compound & space group & case & theory & calculated band gap [eV] & lab value \\
\hline
SrRuO3 & I4/mcm & +0.75% biaxial strain in the (001) plane & DFT (PBEsol) & 0.00 & unstrained SrRuO3 (phase not stated): band gap = 0 eV (metallic, no gap) \\